Computed values

Within r²SCAN+rVV10, monoclinic AuKPTe3 (space group C2/m, no. 12) is found to have a field gradient Vzz (K) of -0.90 ×10²¹ V/m², a field gradient's asymmetry (K) of 0.43, a quadrupole coupling size (K) of 1.31 MHz, a highest NQR line (K) of 0.673 MHz, a field gradient Vzz (P) of -2.26 ×10²¹ V/m² and a field gradient's asymmetry (P) of 0.56.
Within r2SCAN, tetragonal CuCo2MnN (space group P4/mmm, no. 123) is found to have a field gradient Vzz (N) of -0.56 ×10²¹ V/m², a field gradient's asymmetry (N) of 0.00, a quadrupole coupling size (N) of 0.277 MHz and a highest NQR line (N) of 0.207 MHz.
hexagonal CoMo4Zr9 (space group P63/mmc, no. 194) was studied in r2SCAN, where its field gradient Vzz (Co) equals 6.77 ×10²¹ V/m², its field gradient's asymmetry (Co) equals 0.00, its quadrupole coupling size (Co) equals 68.7 MHz and its highest NQR line (Co) equals 14.7 MHz.
Within r²SCAN+rVV10, monoclinic C18H4N2O4 (space group P21/c, no. 14) is found to have a field gradient Vzz (N) of -8.16 ×10²¹ V/m², a field gradient's asymmetry (N) of 0.07, a quadrupole coupling size (N) of 4.03 MHz and a highest NQR line (N) of 3.10 MHz.
Within r²SCAN+rVV10, triclinic C16H30NiO6 (space group P-1, no. 2) is found to have a field gradient Vzz (Ni) of 6.16 ×10²¹ V/m², a field gradient's asymmetry (Ni) of 0.25, a quadrupole coupling size (Ni) of 24.1 MHz and a highest NQR line (Ni) of 12.2 MHz.
Within r²SCAN+rVV10, Na4LaNp3Se8 (space group R-3m) is found to have a field gradient Vzz (La) of 3.31 ×10²¹ V/m², a field gradient's asymmetry (La) of 0.00, a quadrupole coupling size (La) of 16.5 MHz and a highest NQR line (La) of 3.53 MHz.
monoclinic PtZnCl6 (space group C2, no. 5) was studied in r²SCAN+rVV10, where its field gradient Vzz (Zn) equals 1.09 ×10²¹ V/m², its field gradient's asymmetry (Zn) equals 0.35, its quadrupole coupling size (Zn) equals 3.20 MHz and its highest NQR line (Zn) equals 0.940 MHz.
La3YS6 (space group R-3) was studied in r²SCAN+rVV10, where its field gradient Vzz (La) equals -8.20 ×10²¹ V/m², its field gradient's asymmetry (La) equals 0.30, its quadrupole coupling size (La) equals 40.9 MHz and its highest NQR line (La) equals 8.67 MHz.
Within r²SCAN+U, monoclinic Sn2CeNaBr8 (space group P2/m, no. 10) is found to have a field gradient Vzz (Na) of 0.45 ×10²¹ V/m², a field gradient's asymmetry (Na) of 0.30, a quadrupole coupling size (Na) of 1.14 MHz, a highest NQR line (Na) of 0.578 MHz, a field gradient Vzz (Sn) of -3.48 ×10²¹ V/m² and a field gradient's asymmetry (Sn) of 0.59.
Within r²SCAN+U, KNpO2(NO3)3 (space group C2/c) is found to have a field gradient Vzz (K) of -1.61 ×10²¹ V/m², a field gradient's asymmetry (K) of 0.37, a quadrupole coupling size (K) of 2.34 MHz and a highest NQR line (K) of 1.20 MHz.
trigonal Al2GaNi2 (space group P-3m1, no. 164) was studied in r2SCAN, where its field gradient Vzz (Ga) equals 12.8 ×10²¹ V/m², its field gradient's asymmetry (Ga) equals 0.00, its quadrupole coupling size (Ga) equals 53.0 MHz, its highest NQR line (Ga) equals 26.5 MHz, its field gradient Vzz (Al) equals -2.50 ×10²¹ V/m² and its field gradient's asymmetry (Al) equals 0.00.
Within r²SCAN+rVV10, monoclinic InGeS3 (space group C2/m, no. 12) is found to have a field gradient Vzz (In) of -12.2 ×10²¹ V/m², a field gradient's asymmetry (In) of 0.01, a quadrupole coupling size (In) of 229 MHz, a highest NQR line (In) of 38.1 MHz, a field gradient Vzz (Ge) of -1.84 ×10²¹ V/m² and a field gradient's asymmetry (Ge) of 0.29.
Within r2SCAN, rhombohedral AlAg2KF6 (space group R-3, no. 148) is found to have a field gradient Vzz (Al) of 0.016 ×10²¹ V/m², a field gradient's asymmetry (Al) of 0.00, a quadrupole coupling size (Al) of 0.056 MHz, a highest NQR line (Al) of 0.017 MHz, a field gradient Vzz (F) of 6.04 ×10²¹ V/m² and a field gradient's asymmetry (F) of 0.29.
Within r²SCAN+rVV10, tetragonal La4GeSb2 (space group I-42d, no. 122) is found to have a field gradient Vzz (La) of -6.21 ×10²¹ V/m², a field gradient's asymmetry (La) of 0.80, a quadrupole coupling size (La) of 30.9 MHz, a highest NQR line (La) of 6.18 MHz, a field gradient Vzz (Ge) of 5.40 ×10²¹ V/m² and a field gradient's asymmetry (Ge) of 0.00.
Within r2SCAN, triclinic SnZnP2O7 (space group P-1, no. 2) is found to have a field gradient Vzz (Zn) of 7.21 ×10²¹ V/m², a field gradient's asymmetry (Zn) of 0.44, a quadrupole coupling size (Zn) of 21.3 MHz, a highest NQR line (Zn) of 6.16 MHz, a field gradient Vzz (Sn) of -20.4 ×10²¹ V/m² and a field gradient's asymmetry (Sn) of 0.66.
Within r2SCAN, triclinic ordered Sr2In0.5Al0.5 (space group P-1, no. 2) is found to have a field gradient Vzz (In) of 12.6 ×10²¹ V/m², a field gradient's asymmetry (In) of 0.53, a quadrupole coupling size (In) of 236 MHz, a highest NQR line (In) of 38.3 MHz, a field gradient Vzz (Al) of -1.45 ×10²¹ V/m² and a field gradient's asymmetry (Al) of 0.74.
AlCl3·6H2O (space group R-3c) was studied in r²SCAN+rVV10, where its field gradient Vzz (Al) equals 0.102 ×10²¹ V/m², its field gradient's asymmetry (Al) equals 0.00, its quadrupole coupling size (Al) equals 0.361 MHz, its highest NQR line (Al) equals 0.108 MHz, its field gradient Vzz (O) equals -14.7 ×10²¹ V/m² and its field gradient's asymmetry (O) equals 0.51.
Within r2SCAN, tetragonal CuCa2NSe (space group P4/mmm, no. 123) is found to have a field gradient Vzz (Se) of -5.85 ×10²¹ V/m² and a field gradient's asymmetry (Se) of 0.00.
MgPdZn2 (space group Pmmn) was studied in r2SCAN, where its field gradient Vzz (Mg) equals 0.89 ×10²¹ V/m², its field gradient's asymmetry (Mg) equals 0.12, its quadrupole coupling size (Mg) equals 4.26 MHz, its highest NQR line (Mg) equals 1.27 MHz, its field gradient Vzz (Pd) equals -2.96 ×10²¹ V/m² and its field gradient's asymmetry (Pd) equals 0.73.
Mn7B3 (space group P63mc) was studied in r2SCAN, where its field gradient Vzz (B) equals -0.65 ×10²¹ V/m², its field gradient's asymmetry (B) equals 0.00, its quadrupole coupling size (B) equals 0.639 MHz and its highest NQR line (B) equals 0.320 MHz.
Within r²SCAN+rVV10, Ag4Br5Cl2 (space group P-1) is found to have a field gradient Vzz (Cl) of 13.6 ×10²¹ V/m², a field gradient's asymmetry (Cl) of 0.80, a quadrupole coupling size (Cl) of 26.9 MHz and a highest NQR line (Cl) of 14.8 MHz.
tetragonal ZnAu2Zr3 (space group P4/mmm, no. 123) was studied in r2SCAN, where its field gradient Vzz (Zn) equals 1.12 ×10²¹ V/m², its field gradient's asymmetry (Zn) equals 0.00, its quadrupole coupling size (Zn) equals 3.32 MHz and its highest NQR line (Zn) equals 0.995 MHz.
Within r²SCAN+rVV10, rhombohedral Pt2RbTe3 (space group R-3m, no. 166) is found to have a field gradient Vzz (Rb) of -2.84 ×10²¹ V/m², a field gradient's asymmetry (Rb) of 0.00, a quadrupole coupling size (Rb) of 9.17 MHz, a highest NQR line (Rb) of 4.59 MHz, a field gradient Vzz (Te) of -15.8 ×10²¹ V/m² and a field gradient's asymmetry (Te) of 0.24.
orthorhombic W3V4Ta (space group Pmmm, no. 47) was studied in r2SCAN, where its field gradient Vzz (Ta) equals 3.89 ×10²¹ V/m², its field gradient's asymmetry (Ta) equals 0.36, its quadrupole coupling size (Ta) equals 298 MHz and its highest NQR line (Ta) equals 63.0 MHz.
Within r²SCAN+rVV10, BaYInBr6 (space group P-31c) is found to have a field gradient Vzz (Ba) of 5.32 ×10²¹ V/m², a field gradient's asymmetry (Ba) of 0.00, a quadrupole coupling size (Ba) of 30.4 MHz, a highest NQR line (Ba) of 15.2 MHz, a field gradient Vzz (Y) of 0.45 ×10²¹ V/m² and a field gradient's asymmetry (Y) of 0.00.
tetragonal Pt2Mg (space group I41/amd, no. 141) was studied in r2SCAN, where its field gradient Vzz (Mg) equals -0.61 ×10²¹ V/m², its field gradient's asymmetry (Mg) equals 0.52, its quadrupole coupling size (Mg) equals 2.94 MHz and its highest NQR line (Mg) equals 0.843 MHz.
Within r²SCAN+rVV10, BaSr2SnN (space group P4/mmm) is found to have a field gradient Vzz (Ba) of -14.5 ×10²¹ V/m², a field gradient's asymmetry (Ba) of 0.00, a quadrupole coupling size (Ba) of 82.7 MHz, a highest NQR line (Ba) of 41.4 MHz, a field gradient Vzz (Sr) of -15.8 ×10²¹ V/m² and a field gradient's asymmetry (Sr) of 0.14.
Within r2SCAN, RbReF8 (space group P4/nmm) is found to have a field gradient Vzz (Rb) of 3.26 ×10²¹ V/m², a field gradient's asymmetry (Rb) of 0.00, a quadrupole coupling size (Rb) of 10.5 MHz, a highest NQR line (Rb) of 5.26 MHz, a field gradient Vzz (Re) of 23.6 ×10²¹ V/m² and a field gradient's asymmetry (Re) of 0.00.
Within r²SCAN+rVV10, rhombohedral HfLa3Tl3Se8 (space group R-3m, no. 166) is found to have a field gradient Vzz (Tl) of -6.38 ×10²¹ V/m², a field gradient's asymmetry (Tl) of 0.34, a field gradient Vzz (La) of 6.37 ×10²¹ V/m², a field gradient's asymmetry (La) of 0.16, a quadrupole coupling size (La) of 31.7 MHz and a highest NQR line (La) of 6.78 MHz.
orthorhombic ZnAg (space group Cmcm, no. 63) was studied in r2SCAN, where its field gradient Vzz (Ag) equals -3.38 ×10²¹ V/m², its field gradient's asymmetry (Ag) equals 0.15, its field gradient Vzz (Zn) equals 3.13 ×10²¹ V/m², its field gradient's asymmetry (Zn) equals 0.18, its quadrupole coupling size (Zn) equals 9.25 MHz and its highest NQR line (Zn) equals 2.76 MHz.
rhombohedral graphite (C) (space group R-3m, no. 166) was studied in r²SCAN+rVV10, where its field gradient Vzz (C) equals 2.50 ×10²¹ V/m² and its field gradient's asymmetry (C) equals 0.00.
Within r²SCAN+rVV10, tetragonal AgRaTeF (space group P4/nmm, no. 129) is found to have a field gradient Vzz (Ag) of -0.55 ×10²¹ V/m², a field gradient's asymmetry (Ag) of 0.00, a field gradient Vzz (Ra) of 12.7 ×10²¹ V/m², a field gradient's asymmetry (Ra) of 0.00, a field gradient Vzz (Te) of 3.94 ×10²¹ V/m² and a field gradient's asymmetry (Te) of 0.00.